Crystal; Symmetry; Case; Method; Remark; Result
rock-salt TaC; Fm-3m; W on Ta's site next to a vacancy of Ta, in the lowest form on its migration path; RPBE; "a rival form or path lies close; not checked against measurements"; "lowest principal value of the force dipole tensor (positive when it dilates the crystal) -8.2 eV; intermediate eigenvalue of the elastic dipole tensor (positive for lattice expansion) -8.2 eV; highest principal component of the elastic dipole tensor, P_max (positive for expansion of the host) -7.1 eV"
amorphous Ga-Zn-O with Ga:Zn = 2:1; -; "O atom (bonded to 3 Ga; 3.18 Å from the defect) at an O vacancy (charge 0; the missing O was bonded to 2 Ga and 1 Zn; nearest metals Ga at 1.5 Å, Ga at 1.5 Å, Zn at 2.3 Å, Ga at 2.9 Å and Ga at 3.3 Å)"; r²SCAN; "not checked against measurements; a learned potential made the glass; with the core hole its sign may differ"; "O 1s BE shift (initial state only) vs. mean O BE of the defect-free film 0.58 eV; initial-state O 1s core-level shift (CLS) from the same atom's binding energy in the pristine structure 0.04 eV"